non-crystalline Si2N2O with functional groups at areal densities of 1.7 nm⁻² (NH2), 3.4 nm⁻² (OH) and 3.4 nm⁻² (NH), etch step (*N)(*O)2Si(NH2) + HF(g) + H2O(g) → (*O)2SiF(NH2) + *NH + H2O(g) (HF breaking the Si-N back bond, with H2O as the proton's relay), at the Si that starts bonded to O at 1.63, O at 1.64, N at 1.71 and N at 1.72 Å, whose 1.72 Å bond breaks, 1.18 nm² cell | r²SCAN+rVV10 (remark: not checked against measurements; its edge-sharing tetrahedra may be unusually reactive; one patch of a glass that a learned potential made; one site of one small amorphous model; the surface is metastable, as it has a lower form) | E_rxn (non-interacting products minus non-interacting reactants): -0.68 eV | reaction energy from separated reactants to adsorbed products: -1.28 eV | desorption energy of the gas-phase product: 0.60 eV
surface reaction SiH2Cl2* → SiH2Cl* + Cl* on the (110) face of CsCl-type RuSi with mixed Ru–Si termination and 6.2 preadsorbed CO per nm², 0.97 nm² cell | optB88-vdW//rev-vdW-DF2 (remark: not checked against measurements; the surface itself rearranges) | reaction energy for separately adsorbed reactants and products: -0.11 eV
OH-functionalized amorphous SiO2 (4.1 groups/nm²), reaction O-H* + O-Sn(iPr)(NMe2)2* → (O)2Sn(iPr)(NMe2)* + HNMe2 (later ligand exchange; following O-H* + Sn(iPr)(NMe2)3 → O-Sn(iPr)(NMe2)2* + HNMe2; the grafted Sn is bonded to one O of the surface), 1.45 nm² cell | HSE06-D3(BJ)//r²SCAN+rVV10 (remark: not checked against measurements; may be largely strain; one patch of a glass that a learned potential made) | reaction energy ΔE with the products at infinite separation: 0.57 eV | ΔEr to the adsorbed state, before desorption: -0.10 eV | desorption energy of the gas-phase product: 0.67 eV
hydroxylated wurtzite ZnO(10-10), with 3.0 terminal OH, 3.0 bridging OH and 3.0 H2O per nm², reaction O-H* + MoO2Cl2 → O-MoO2Cl* + HCl (first ligand exchange), 1.34 nm² cell | HSE06-D3(BJ)//r²SCAN+rVV10 (remark: not checked against measurements; other bonds change too) | E_rxn (non-interacting reactants to non-interacting products): -0.64 eV | reaction energy from isolated reactants to adsorbed products (before desorption): -0.85 eV | desorption energy of the gas-phase product: 0.21 eV
dissociation of adsorbed CH3N(CH)CH2 into adsorbed CH3N(CH)CH and H on Pt(111) | r²SCAN+rVV10//rev-vdW-DF2 (remark: not checked against measurements) | reaction energy for separately adsorbed reactants and products: -0.10 eV
GaF3(01-12) with one added GaF3 unit, ligand transfer F* + Si(CH3)4 → CH3* + SiF(CH3)3, which hands CH3 to the added Ga atom (originally bonded to 6 F), 2.01 nm² cell | r²SCAN+rVV10 (remark: not checked against measurements; a surface atom is also pulled from its site) | reaction energy from the separated reactants to the adsorbed products, before desorption: -2.12 eV
bond cleavage in CH3CH2I* to yield C2H5* and I* on Mo(110) with an acetylacetonate adlayer of 2.3 ligands nm⁻², 1.75 nm² cell, acac: acetylacetonate | r²SCAN+rVV10//rev-vdW-DF2 (remark: not checked against measurements; the layer rearranges into a higher form than its reference, and a lower one may exist; the layer has a lower arrangement that the search missed) | reaction energy for separately adsorbed reactants and products: -2.40 eV
otherwise H-covered 4H-SiC(0001), reaction H2O(g) → OH* + H* (dissociative adsorption) at two neighbouring top atoms (bare Si and bare Si), 0.98 nm² cell | RPBE//r²SCAN+rVV10 (remark: not checked against measurements; its electronic state is in doubt) | reaction energy from separated reactants to product: -3.48 eV
the reaction Mo(PF3)6* → Mo(PF3)5* + PF3* on Mo/Si-terminated tetragonal MoSi2(110) | rev-vdW-DF2 (remark: this method puts whole depositions too far uphill) | reaction energy for separately adsorbed reactants and products: -1.54 eV
reaction CH3* → CH2* + H* on Si-terminated Mo3Si(110) precovered with 7.4 CH3 per nm², 1.35 nm² cell | r²SCAN+rVV10//rev-vdW-DF2 (remark: not checked against measurements; the layer rearranges into a lower form than its reference; the layer has a lower arrangement that the search missed) | reaction energy for separately adsorbed reactants and products: 0.40 eV
CH3N* → CH2N* + H* step on the (001) face of Al/Cu-terminated η2-CuAl, indexed with b < c < a | rev-vdW-DF2 (remark: not checked against measurements) | reaction energy for separately adsorbed reactants and products: 0.23 eV
elementary step cyclo[CCH2CHCHCCHCHCH]* → cyclo[CCHCHCHCCHCHCH]* + H* on the Rh(100) surface | r²SCAN+rVV10//rev-vdW-DF2 (remark: not checked against measurements) | reaction energy for separately adsorbed reactants and products: -0.20 eV